Calculated properties

Formula, System, Theory, Remark, "ΔE_sol per Ba, B1 BaO → m-ZrO2 [eV per Ba]"
free-standing (001) slab of polar orthorhombic (Pca21) ZrO2 with 6 cation layers, "P ∥ c, 1×2 supercell of area 53 Å², 2 OH⁻/H⁺ adsorbate pairs on the +/− polar faces, 1 Ba on Zr sites plus 1 V_O, dopants in the first cation layer at the − face", r2SCAN+rVV10, not checked against measurements; includes a lasting rearrangement of the host, -2.010